CeIr3 (R-3m), 193Ir Mössbauer spectrum by r2SCAN => mean IS (vs. metallic Ir) 1.05 mm/s
orthorhombic Zr$_{5}$Ru$_{6}$In (Immm) by r2SCAN => mean ε2 over 800–2500 nm (interband only, no Drude term) 26
triclinic C$_{13}$H$_{21}$ClO$_{4}$ (P$\bar{1}$) by r2SCAN+SOC => valence-band spin splitting 0.00 meV, linear-in-k valence-band spin-splitting parameter 0.00 eV Å, conduction-band spin splitting Δ$_{c}$ 0.00 meV, conduction-band spin-splitting coefficient α 0.00 eV Å
Sr3Fe2Ge3O12 (Ia-3d) by r2SCAN+U => electron effective mass for density of states calculations 3.8 m_0, conduction-band effective DOS at 300 K 1.9e+20 cm^-3, spacing of the two lowest conduction bands in the spin channel of the CBM 0.00 eV, hole effective mass m$_{p}$* 23 m_0, hole DOS effective mass 16 m_0, effective DOS N$_{v}$ (T = 300 K) 1.6e+21 cm^-3